First-principles data

| Formula | Space group | System | Theory | Remark | Result |
|---|---|---|---|---|---|
| BaBe2Si2O7 | No. 31 | O_i | HSE | - | transition level above valence band (+2/+1) 0.65 eV; transition level below conduction band (+2/+1) 6.99 eV; transition level above valence band (+1/0) 1.02 eV; transition level below conduction band (+1/0) 6.62 eV; transition level above valence band (0/-2) 3.48 eV; transition level below conduction band (0/-2) 4.15 eV |
| beta-CoAl | - | Mn at infinite dilution | r²SCAN | it replaces Al | heat of solution at saturation 0.39 eV; change of volume 0.9 Å³ per solute atom; solute moment 3.4 μB |